Computed values

r2SCAN+U shifted to the HSE06 gap gives α1-chromium(II) diphosphate (C2/c, #15) an E$_{onset}$ (direct absorption, α = 1/μm) of 4.22 eV, a calculated energy difference ΔE (absorption onset minus band gap) of 0.04 eV, an E$_{onset}$ (direct absorption, α = 10/μm) of 7.44 eV, a direct absorption coefficient at 589 nm of 0.00 per μm and an ideal solar cell efficiency η (thickness L = 0.5 μm, direct absorption) of 0.0 %.
r2SCAN shifted to the HSE06 gap predicts that SrBaF$_4$ (R$\bar{3}$m, #166) has an E$_{onset}$ (direct absorption, α = 1/μm) of 8.79 eV, a calculated energy difference ΔE (absorption onset minus band gap) of 0.09 eV, an E$_{onset}$ (direct absorption, α = 10/μm) of 9.55 eV, a direct absorption coefficient at 589 nm of 0.00 per μm and an ideal solar cell efficiency η (thickness L = 0.5 μm, direct absorption) of 0.0 %.